Simulation summary

formula; system; method; remark; result
low-density a-InGaZnO₄ (ρ = 5.53 g/cm³); "In atom (neighbours O at 2.01, 2.16, 2.17, 2.22 and 2.29 Å; nearest metal In at 3.25 Å; 4.72 Å from the defect) at an O vacancy holding one H (charge 0; as H on metal; the missing O was bonded to 2 In and 1 Ga; nearest metals Ga at 1.7 Å, In at 2.6 Å, Ga at 2.9 Å, Zn at 3.2 Å and Ga at 3.5 Å)"; LAK on r2SCAN geometries; "a learned potential made the glass; it may ionize in a larger cell; this form is never the stable one in HSE06"; "net s spin on the atom (in its PAW sphere) 0.005 electrons; net p spin on the atom (in its PAW sphere) 0.002 electrons; net d spin on the atom (in its PAW sphere) 0.000 electrons"
amorphous oxide with a metal composition of In:Ga:Zn = 1:2:1; "In atom (neighbours O at 2.09, 2.14, 2.17, 2.21 and 2.27 Å; nearest metal Ga at 2.97 Å; 2.28 Å from the defect) with the most spin in its sphere at an O vacancy (charge +1; the missing O was bonded to 2 In, 1 Ga and 1 Zn; nearest metals Zn at 2.1 Å, In at 2.2 Å, In at 2.3 Å, Ga at 2.5 Å and In at 3.3 Å)"; LAK on r2SCAN geometries; "a learned potential made the glass; this form is never the stable one in HSE06"; "net s spin on the atom (in its PAW sphere) 0.049 electrons; net p spin on the atom (in its PAW sphere) 0.052 electrons; net d spin on the atom (in its PAW sphere) 0.013 electrons"
amorphous oxide with a metal composition of In:Ga:Zn = 1:1:4; "In atom (neighbours O at 2.16, 2.17, 2.20, 2.20, 2.21 and 2.35 Å; nearest metal Ga at 3.01 Å; 4.17 Å from the defect) at an O vacancy (charge +1; the missing O was bonded to 1 In and 3 Zn; nearest metals Zn at 1.7 Å, Zn at 1.9 Å, In at 2.1 Å, Zn at 2.5 Å and Ga at 3.6 Å)"; r²SCAN; "a learned potential made the glass; it may ionize in a larger cell; this form is never the stable one in HSE06"; "net s spin on the atom (in its PAW sphere) 0.001 electrons; net p spin on the atom (in its PAW sphere) 0.000 electrons; net d spin on the atom (in its PAW sphere) 0.000 electrons"
amorphous oxide with a metal composition of In:Ga:Zn = 1:1:2; "Zn atom (neighbours O at 1.84, 1.85 and 2.01 Å; nearest metal In at 2.95 Å; 2.48 Å from the defect) at an O vacancy (charge +1; the missing O was bonded to 1 In, 1 Ga and 2 Zn; nearest metals In at 1.6 Å, Zn at 2.3 Å, Zn at 2.5 Å, Ga at 2.7 Å and Zn at 3.5 Å)"; LAK on r2SCAN geometries; "a learned potential made the glass; this form is never the stable one in HSE06"; "net s spin on the atom (in its PAW sphere) -0.007 electrons; net p spin on the atom (in its PAW sphere) 0.010 electrons; net d spin on the atom (in its PAW sphere) 0.027 electrons"
In-Ga-O in the amorphous phase (In:Ga at. ratio 1:5); "O atom (neighbours Ga at 1.81 Å (which has 5 O), Ga at 1.89 Å (3 O), Ga at 2.09 Å (5 O); 3.28 Å from the defect) at an O vacancy holding one H (charge 0; as H on metal; the missing O was bonded to 3 Ga; nearest metals Ga at 1.9 Å, Ga at 1.9 Å, Ga at 2.0 Å, Ga at 3.1 Å and Ga at 3.6 Å)"; LAK on r2SCAN geometries; "a learned potential made the glass; this form is never the stable one in HSE06"; "net s spin on the atom (in its PAW sphere) 0.003 electrons; net p spin on the atom (in its PAW sphere) 0.048 electrons"
In-Ga-O in the amorphous phase (In:Ga at. ratio 2:1); "In atom (neighbours O at 2.13, 2.14, 2.16, 2.19 and 2.23 Å; nearest metal Ga at 3.02 Å; 4.88 Å from the defect) at an O vacancy holding one H (charge 0; as H on metal; the missing O was bonded to 2 In and 2 Ga; nearest metals Ga at 1.9 Å, Ga at 2.1 Å, In at 2.2 Å, In at 2.6 Å and Ga at 3.4 Å)"; r²SCAN; "a learned potential made the glass; it may ionize in a larger cell; this form is never the stable one in HSE06"; "net s spin on the atom (in its PAW sphere) 0.006 electrons; net p spin on the atom (in its PAW sphere) 0.002 electrons; net d spin on the atom (in its PAW sphere) 0.001 electrons"
amorphous In-Ga-Zn oxide (In:Ga:Zn = 5:1:6); "H atom (neighbours Zn at 1.68 Å (which has 4 O), Zn at 1.99 Å (4 O); nearest O at 2.35 and 2.55 Å) at interstitial H (charge 0; as H on metal; nearest metals Zn at 1.7 Å, Zn at 2.0 Å, Zn at 2.5 Å, In at 2.6 Å and Zn at 3.0 Å)"; r²SCAN; "a learned potential made the glass; the structure isn't a minimum in HSE06; this form is never the stable one in HSE06"; net s spin on the atom (in its PAW sphere) 0.159 electrons
Ga-Zn-O in the amorphous phase (Ga:Zn at. ratio 1:5); "Zn atom (neighbours O at 1.89, 1.94 and 2.03 Å; nearest metal Zn at 2.83 Å; 1.94 Å from the defect) at an O vacancy (charge +1; the missing O was bonded to 1 Ga and 2 Zn; nearest metals Ga at 1.8 Å, Zn at 1.9 Å, Zn at 2.0 Å, Zn at 3.2 Å and Ga at 3.2 Å)"; LAK on r2SCAN geometries; "a learned potential made the glass; this form is never the stable one in HSE06"; "net s spin on the atom (in its PAW sphere) 0.026 electrons; net p spin on the atom (in its PAW sphere) 0.033 electrons; net d spin on the atom (in its PAW sphere) 0.009 electrons"
amorphous oxide with a metal composition of In:Ga:Zn = 2:1:2; "Zn atom (neighbours O at 1.95, 1.98, 2.04 and 2.09 Å; nearest metal Zn at 2.92 Å; 3.44 Å from the defect) at an O vacancy holding one H (charge 0; as H on metal; the missing O was bonded to 1 In, 1 Ga and 1 Zn; nearest metals Ga at 1.8 Å, Zn at 1.9 Å, In at 2.7 Å, Zn at 3.0 Å and Zn at 3.3 Å)"; HSE06 on r2SCAN geometries; "a learned potential made the glass; it may ionize in a larger cell; this form is never the stable one in HSE06"; "net s spin on the atom (in its PAW sphere) 0.006 electrons; net p spin on the atom (in its PAW sphere) 0.003 electrons; net d spin on the atom (in its PAW sphere) 0.002 electrons"
amorphous In-Ga-Zn oxide (In:Ga:Zn = 3:1:1); "O atom (neighbours In at 2.04 Å (which has 4 O), In at 2.20 Å (5 O), In at 2.36 Å (5 O), In at 2.47 Å (6 O); 2.14 Å from the defect) at an O vacancy (charge +1; the missing O was bonded to 2 In and 1 Ga; nearest metals In at 1.7 Å, Ga at 2.0 Å, In at 2.3 Å, In at 3.0 Å and In at 3.4 Å)"; LAK on r2SCAN geometries; "a learned potential made the glass; it may ionize in a larger cell; this form is never the stable one in HSE06"; "net s spin on the atom (in its PAW sphere) 0.007 electrons; net p spin on the atom (in its PAW sphere) 0.047 electrons"
amorphous In-Ga-Zn oxide (In:Ga:Zn = 1:3:6); "Ga atom (neighbours O at 1.92, 1.92, 1.94, 1.95 and 1.97 Å; nearest metal Ga at 2.84 Å; 4.21 Å from the defect) at an O vacancy (charge +1; the missing O was bonded to 1 Ga and 3 Zn; nearest metals Ga at 1.6 Å, Zn at 2.0 Å, Zn at 2.0 Å, Zn at 2.6 Å and Zn at 3.5 Å)"; LAK on r2SCAN geometries; "a learned potential made the glass; this form is never the stable one in HSE06"; "net s spin on the atom (in its PAW sphere) 0.002 electrons; net p spin on the atom (in its PAW sphere) 0.003 electrons; net d spin on the atom (in its PAW sphere) 0.002 electrons"
Ga-Zn-O in the amorphous phase (Ga:Zn at. ratio 1:2); "O atom (neighbours Ga at 1.93 Å (which has 3 O), Zn at 1.99 Å (4 O), Zn at 2.00 Å (4 O), Zn at 2.08 Å (3 O); 2.46 Å from the defect) at an O vacancy holding one H (charge 0; as H on metal; the missing O was bonded to 1 Ga and 3 Zn; nearest metals Zn at 1.7 Å, Zn at 1.9 Å, Zn at 2.3 Å, Ga at 2.7 Å and Zn at 3.3 Å)"; r²SCAN; "a learned potential made the glass; this form is never the stable one in HSE06"; "net s spin on the atom (in its PAW sphere) 0.008 electrons; net p spin on the atom (in its PAW sphere) 0.055 electrons"
amorphous In-Ga-Zn oxide (In:Ga:Zn = 10:1:1); "In atom (neighbours O at 2.05, 2.08 and 2.08 Å; nearest metal In at 3.21 Å; 3.77 Å from the defect) with the most spin in its sphere at an O vacancy holding one H (charge 0; as H on metal; the missing O was bonded to 3 In; nearest metals In at 2.1 Å, In at 2.1 Å, In at 3.1 Å, In at 3.7 Å and Ga at 3.7 Å)"; LAK on r2SCAN geometries; "a learned potential made the glass; it may ionize in a larger cell; this form is never the stable one in HSE06"; "net s spin on the atom (in its PAW sphere) 0.172 electrons; net p spin on the atom (in its PAW sphere) 0.079 electrons; net d spin on the atom (in its PAW sphere) -0.004 electrons"
amorphous oxide with a metal composition of In:Ga:Zn = 2:1:1; "In atom (neighbours O at 2.11, 2.13, 2.16, 2.18 and 2.34 Å; nearest metal Zn at 2.96 Å; 2.08 Å from the defect) with the most spin in its sphere at an O vacancy (charge +1; the missing O was bonded to 3 In and 1 Zn; nearest metals In at 2.1 Å, Zn at 2.2 Å, In at 2.2 Å, In at 2.6 Å and Ga at 3.3 Å)"; r²SCAN; "a learned potential made the glass; it may ionize in a larger cell; this form is never the stable one in HSE06"; "net s spin on the atom (in its PAW sphere) 0.051 electrons; net p spin on the atom (in its PAW sphere) 0.035 electrons; net d spin on the atom (in its PAW sphere) 0.008 electrons"
amorphous oxide with a metal composition of In:Ga:Zn = 1:3:2; "Ga atom (neighbours O at 1.79, 1.82, 1.85 and 1.89 Å; nearest metal Ga at 3.08 Å; 3.15 Å from the defect) at interstitial H (charge 0; as H on metal; nearest metals Zn at 1.8 Å, Ga at 2.4 Å, Ga at 2.6 Å, Ga at 3.1 Å and Ga at 3.3 Å)"; r²SCAN; "a learned potential made the glass; this form is never the stable one in HSE06"; "net s spin on the atom (in its PAW sphere) -0.001 electrons; net p spin on the atom (in its PAW sphere) -0.001 electrons; net d spin on the atom (in its PAW sphere) 0.002 electrons"
amorphous Ga-Zn oxide (Ga:Zn = 1:1); "Ga atom (neighbours O at 1.87, 1.92, 1.99 and 2.21 Å; nearest metal Ga at 2.89 Å; 1.8 Å from the defect) with the most spin in its sphere at an O vacancy (charge +1; the missing O was bonded to 2 Ga and 1 Zn; nearest metals Ga at 1.8 Å, Zn at 2.0 Å, Ga at 2.7 Å, Ga at 3.5 Å and Ga at 3.6 Å)"; r²SCAN; "a learned potential made the glass; this form is never the stable one in HSE06"; "net s spin on the atom (in its PAW sphere) 0.138 electrons; net p spin on the atom (in its PAW sphere) 0.117 electrons; net d spin on the atom (in its PAW sphere) 0.002 electrons"